Simulation summary

With r2SCAN meta-GGA, we obtain for Cu2AlGaTe4 (C2) an atomic volume of 27.4 Å³ per atom. With evGW0@PBEsol, we obtain for Sc3InCr2O12 (Amm2) a calculated band gap of 4.36 eV. With DFT-LDA, we obtain for an Ag substitutional on Pb (AgPb) (7-fold site) in Pb3Zr2TiO9 (Cm) (1 in every 9 substituted) (remark: doubtful: it includes the strain energy of another functional's geometry) a ΔE_sub of 3.52 eV. Calculations on Ni substituting for Cu in CaCu2O3 (Pmmn) (1 in 16) with r2SCAN meta-GGA (remark: doubtful: the run may have ended in a false, metastable or unconverged electronic or spin state) yield an average DOS within approximately ±0.4 eV of the Fermi level of 0.190 states/eV per atom, a spin polarization near the Fermi level of -12.17 %, a total spin moment per cell of 0.835 μ_B and a largest single-site spin moment (m_max) of 0.515 μ_B. With DFT (PBEsol), we obtain for a (110) slab of MgMnAu2 (P4/mmm) (slab thickness = 4.5 Å) a largest single-site spin moment (m_max) of 4.139 μ_B. Calculations on a (110) slab of Pt2Ag3 (P42/m) (slab thickness = 8.9 Å) with r2SCAN meta-GGA yield a calculated band gap of 0.00 eV. Calculations on a neutral Pd vacancy (site 1 of 3) in Sr2Pd4SnSb3 (P-4m2) (30-atom cell) with r²SCAN+SOC yield an average DOS within approximately ±0.4 eV of the Fermi level of 0.478 states/eV per atom. Calculations on a neutral Pt-on-Ag antisite in MnPt2Ag (P4/mmm) (32-atom cell) with PBEsol+DMFT yield a maximum long-time d-shell magnetic moment in the paramagnetic phase of 3.948 μ_B and a maximum short-time (τ = 0) d-shell moment of 4.053 μ_B. Calculations on a neutral Te-on-Hf antisite defect (TeHf) in HfTiSe3Te (P21/m) (24-atom supercell, elemental reference states) with r2SCAN meta-GGA (remark: doubtful: it includes the strain energy of another functional's geometry) yield a defect formation enthalpy ΔHf of 4.76 eV. With r2SCAN meta-GGA, we obtain for a Zr substitutional on Sn (ZrSn) in δ-AuSn (P63/mmc) (1 in every 16 substituted) an average DOS within approximately ±0.4 eV of the Fermi level of 0.400 states/eV per atom. With DFT (PBEsol), we obtain for a neutral vacant Bi site (VBi) (site 2 of 2) in Rb3KNa2Bi2 (P3m1) (32-atom supercell, elemental reference states) (remark: doubtful) a defect formation enthalpy ΔHf of 2.31 eV. Calculations on a slab cut parallel to the (010) plane of Pd8AgZn2 (roughly 10 angstroms thick, using the ordered phase's crystallographic axes, outermost palladium atoms replaced by gold) with DFT (PBEsol) (remark: doubtful) yield an average DOS within approximately ±0.2 eV of the Fermi level of 0.714 states/eV per atom. Calculations on the (100) surface of Sc2AgGa2 (P4/mbm) (13.4 Å film) with r2SCAN meta-GGA yield an average DOS within approximately ±0.2 eV of the Fermi level of 0.783 states/eV per atom. With DFT (PBEsol), we obtain for a Sb substitutional on N (SbN) (site 1 of 8) in ordered Sc0.5In0.5N (R3m) (1 in every 24 substituted) a calculated HOMO-LUMO energy gap ΔEHL of 0.154 eV. Calculations on TiTa2Si5Ge (C2) with r2SCAN meta-GGA yield a crystal density of 7.900 g cm⁻³, a mean nearest-neighbor separation of 2.576 Å, a cell parameter a of 4.773 Å, a b-axis lattice constant of 8.306 Å, a c-axis length of 6.605 Å and a conventional unit cell angle β of 90.05 °. With DFT (PBEsol), we obtain for La2Mn2Rh3B4 (Fmmm) an average DOS within approximately ±0.4 eV of the Fermi level of 0.406 states/eV per atom, a spin polarization near the Fermi level of -34.95 %, a largest single-site spin moment (m_max) of 1.594 μ_B and a ΔH_mix relative to La2Mn5B4 (Fmmm) and La2Rh5B4 (Fmmm) of -23.94 meV atom⁻¹. With HSE12, we obtain for Sc6PtTe2 (P-62m) an average DOS within approximately ±0.2 eV of the Fermi level of 0.706 states/eV per atom. With r²SCAN+rVV10, we obtain for a neutral vacant Pb site (VPb) (site 1 of 3) in ordered PbS0.25Se0.75 (Pmm2) (32 atoms per supercell) a calculated largest eigenvalue gap in the neighborhood of the Fermi level of 0.545 eV and a calculated HOMO-LUMO energy gap ΔEHL of 0.000 eV. With MS-B86bl, we obtain for a Ge substitutional on Pd (GePd) (site 1 of 2) in D022 NbPd3 (3.7% Ge doping) an average DOS within approximately ±0.4 eV of the Fermi level of 0.477 states/eV per atom. Calculations on an In substitutional on Zn (InZn) in Ba2ZnBi2 (C2/c) (1 in every 6 substituted) with PET-OMat-S (machine-learned potential) yield a ΔE_sub of 0.36 eV. With optPBE-vdW, we obtain for a Ga substitutional on Al (GaAl) (12-fold site) in Y2PdCuAl4 (Amm2) (1 in every 16 substituted) (remark: doubtful: it includes the strain energy of another functional's geometry) a ΔE_sub of -0.03 eV. With HSE06 hybrid DFT, we obtain for the (11-20) surface of PdAuIn (R-3m) (6.6 Å film) an average DOS within approximately ±0.2 eV of the Fermi level of 0.252 states/eV per atom. With r2SCAN meta-GGA, we obtain for a (110) slab of Ba2Mg3Pt2 (C2/m) (slab thickness = 4.0 Å) an average DOS within approximately ±0.2 eV of the Fermi level of 0.573 states/eV per atom. With EV93, we obtain for a neutral native H interstitial (H_i) in CsKPdH4 (I-4m2) (56 atoms per supercell) a total spin moment per cell of 1 μ_B and a largest single-site spin moment (m_max) of 0.350 μ_B.